Compound & Symmetry & Case & Functional & Remark & Bulk modulus B$_0$ [GPa] & lab value \\
\hline
Mo$_3$Ag & Pm-3n & - & LDA & - & 261 & - \\
Cu3In3Sb2 & Pmm2 & - & MACE-MPA-0 (machine-learned potential) & - & 49 & - \\
LaNbO$_3$ & Pm-3m & - & r2SCAN & - & 200 & - \\
Ta$_5$MoC$_6$ & C2/m & - & PET-OMat-S (machine-learned potential) & - & 322 & - \\
wurtzite AlN & P6$_3$mc & - & LDA & - & 211 & bulk modulus 220 GPa (wurtzite) \\
Co$_2$Ni$_2$GeSi$_3$ & Pm & - & PET-OMat-S (machine-learned potential) & - & 166 & - \\
KGe2Br5 & I4/mcm & - & PBEsol & - & 13 & - \\
BaSnN3 & Pm-3m & - & MACE-MPA-0 (machine-learned potential) & - & 105 & - \\
GePdO$_2$ & P4/mmm & - & PBE & - & 120 & - \\
AuCu3-type ThSn3 & Pm-3m & - & PBEsol & - & 79 & - \\
Mg$_3$Zn$_5$Te$_8$ & Pm & - & MACE-MPA-0 (machine-learned potential) & - & 42 & - \\
B$_3$P$_2$Sb & Imm2 & - & MACE-MPA-0 (machine-learned potential) & - & 140 & - \\
Nb$_3$Se$_4$ & P6$_3$/m & using the Nb$_3$Te$_4$ cell parameters & PBEsol & - & 25 & - \\
As$_5$P$_3$O$_{12}$ & P1 & - & SevenNet-0+D3(BJ) (machine-learned potential) & doubtful: it relaxed to a cell whose proportions differ from the given one's by over 8% & 14 & - \\
CdHgTe$_2$ & Pmn2$_1$ & - & PET-MAD-S 1.6 (machine-learned potential) & - & 39 & - \\
Cd2C & Fm-3m & - & r2SCAN & - & 97 & - \\
MgCoO$_2$ & P3m1 & - & rigid-ion Morse (force field) & not the ground state & 117 & - \\
Hf$_3$Zr$_3$Ti$_2$O$_{16}$ & C2 & - & SevenNet-l3i5 (machine-learned potential) & - & 181 & - \\
Sb$_2$Hf$_2$O$_7$ & Fd-3m & - & PBEsol & - & 163 & - \\
Na$_2$HCl & R-3m & - & PET-MAD-S 1.6 (machine-learned potential) & - & 22 & - \\
WSiC$_2$ & P3m1 & - & PBEsol & - & 240 & - \\
LaSc$_2$AlN$_4$ & P2/m & - & PET-OMAD-S (machine-learned potential) & - & 158 & - \\
NiAs-type BeTe & P6$_3$/mmc & - & GFN1-xTB (tight binding) & - & 101 & BeTe (F-43m): bulk modulus 66.8 GPa \\
Nb$_3$TaCo$_{12}$ & P4/mmm & - & PET-OMat-S (machine-learned potential) & - & 206 & - \\
LaAs & Fm-3m & on the lattice of LaSb & PBE & - & 30 & - \\
CsHg$_4$As$_3$ & P4/mmm & - & PET-MAD-S 1.6 (machine-learned potential) & - & 24 & - \\
TaNbC$_2$ & P-6m2 & - & PET-OMAD-S (machine-learned potential) & - & 240 & - \\
Al$_2$PAs & R3m & - & RPBE & - & 71 & - \\
B$_2$NP & P-6m2 & - & PET-MAD-S 1.6+D3(BJ) (machine-learned potential) & - & 97 & - \\
Cr$_6$GaAl & Pm-3 & - & MACE-MPA-0 (machine-learned potential) & - & 182 & - \\
MgO & F-43m & on the lattice of ZnO & SevenNet-0 (machine-learned potential) & - & 107 & unstrained MgO (phase not stated): bulk modulus 160 GPa (single crystal, adiabatic, Birch-Murnaghan fit, shock-wave Hugoniot) \\
K$_2$GeBr$_6$ & Fm-3m & - & PET-OMat-S (machine-learned potential) & - & 12 & - \\